GLLB-SC run on tetragonal magnesium mercury selenide (MgHgSe₂) (I4̄2d, #122), uniaxial strain ∥ [001]: -2% finished: calculated energy band gap = 1.82 eV
PBEsol+SOC run on monoclinic intermetallic CrAu₄ (C2/m, #12), +1.5% biaxial strain parallel to (001) finished: calculated energy band gap = 0.00 eV